DFT results

B2 ruthenium monosilicide, Ti substitutional on Si (Ti_Si), site fraction 1/16 | r2SCAN meta-GGA | lattice parameter a: 2.922 Å | mean dopant-site bond length (CN = 8): 2.569 Å | ΔV/V (per-atom volumes): 0.849 %
ScAgCuAl (F-43m), neutral missing Al atom (v_Al), 32 atoms per supercell, pure elements as reference | DFT (PBEsol) | ΔEf: 2.67 eV
Au2Cu (001) surface (I4/mmm), thickness t = 5.7 Å | r2SCAN+rVV10 | work function: 5.00 eV
SrPdTe (P6_3/mmc), I substitutional on Te (I_Te), site fraction 1/18 | r2SCAN+rVV10+SOC (remark: doubtful: it includes the strain energy of another functional's geometry) | substitution energy: 1.40 eV
BaIrPdO6 (P312) | MACE-MPA-0 (machine-learned potential) | incompressibility: 85 GPa
LaYCN2O2 (P3m1), neutral La vacancy, 28-atom cell | DFT (PBEsol) | calculated largest Eg near the Fermi energy: 3.631 eV | calculated E_LUMO − E_HOMO: 0.000 eV
Y2Ni3ZnGe4 (P-4m2) | r2SCAN meta-GGA | lattice parameter a: 4.048 Å | c-axis lattice parameter: 9.898 Å
Ga6N3P2As (Pm), neutral missing P atom (v_P) (site 1 of 2), 24-atom simulation cell | DFT (PBEsol) | density of states N(E) averaged over approximately EF ± 0.4 eV: 0.137 states/eV per atom
SrIn2N2 (11-20) surface (P6_3/mmc), thickness t = 7.0 Å | DFT-LDA | EA: 2.99 eV
KBaVF6 (P3m1), neutral K self-interstitial (K_i), 27 atoms per supercell, pure elements as reference | GAM (remark: doubtful: it includes the strain energy of another functional's geometry) | ΔEf: 1.91 eV
WC-type hafnium monosulfide (P-6m2) | MACE-MPA-0 (machine-learned potential) | formation energy from the elements: -1.44 eV per atom
BaZnGa (010) surface (Pnma), thickness t = 7.3 Å | r2SCAN meta-GGA | work function: 2.79 eV
Y4Bi2AsTe (P2/m) | DFT (PBEsol) | atomic volume: 28.0 Å^3/atom
RuAl2 (Fddd), Hf substitutional on Al (Hf_Al), site fraction 1/16 | optB88-vdW (remark: doubtful: it includes the strain energy of another functional's geometry) | substitution energy: 1.40 eV
orthorhombic barium orthosilicate, S substitutional on O (S_O) (site 2 of 3), site fraction 1/16 | r2SCAN+D3(BJ)-ATM | calculated largest Eg near the Fermi energy: 5.063 eV | calculated E_LUMO − E_HOMO: 5.063 eV
CdSbSe2I (C2/m), neutral missing I atom (v_I), 30-atom simulation cell | r2SCAN meta-GGA | mean outward relaxation of the nearest neighbours around the defect: 0.306 Å | largest displacement magnitude among host-lattice atoms: 0.308 Å